Within r²SCAN+U, Li4Mn3Ti5O16 (Cm) is found to have a volume of 10.4 Å³/atom. Within RPBE, the (101) surface of TmPtGa (Pnma) is found to have an adsorption energy of whole N2 in RPBE of -0.25 eV.